Simulation summary

Formula & Symmetry & Functional & Remark & Mixing enthalpy with respect to C2 YLaSi2O7 and C2 YLaGe2O7 [meV/atom] \\
\hline
YLaSiGeO7 & P1 & GGA-PBE & doubtful: it includes the strain energy of another functional's geometry & 5.651 \\